When off-center substitutional P at the W site in WSi2 (#139) is calculated with DFT-PBEsol (remark: not checked against measurements), the defect formation energy relative to the lowest-energy P site at the W-rich limit where a native defect becomes spontaneous is 8.34 eV, the defect formation energy relative to the lowest-energy P site at the Si-rich limit where a native defect becomes spontaneous is 0.45 eV and the formation energy relative to the most stable P site, at the midpoint of the chemical potential range is 4.40 eV.
We ran DFT-r2SCAN on a P_{Si} center in VSi2 (#180) (remark: not checked against measurements) and found that its defect formation energy relative to the lowest-energy P site at the V-rich limit where a native defect becomes spontaneous is 0.00 eV, its defect formation energy relative to the lowest-energy P site at the Si-rich limit where a native defect becomes spontaneous is 0.00 eV and its formation energy relative to the most stable P site, at the midpoint of the chemical potential range is 0.00 eV.
We ran DFT-PBEsol on a P_{i} center in Al3Sc (#221) (remark: not checked against measurements; a host atom left its site as it relaxed; may not be converged with the cell's size) and found that its defect formation energy relative to the lowest-energy P site at the Al-rich limit where a native defect becomes spontaneous is 1.51 eV, its defect formation energy relative to the lowest-energy P site at the Sc-rich limit where a native defect becomes spontaneous is 2.31 eV and its formation energy relative to the most stable P site, at the midpoint of the chemical potential range is 1.88 eV.
We ran DFT-r2SCAN on P on Si's site in NiSi2 (Fm-3m) (remark: not checked against measurements; the real crystal may never be dilute in its defects) and found that its defect formation energy relative to the lowest-energy P site at the Ni-rich limit where a native defect becomes spontaneous is 0.00 eV, its defect formation energy relative to the lowest-energy P site at the Si-rich limit where a native defect becomes spontaneous is 0.04 eV and its formation energy relative to the most stable P site, at the midpoint of the chemical potential range is 0.00 eV.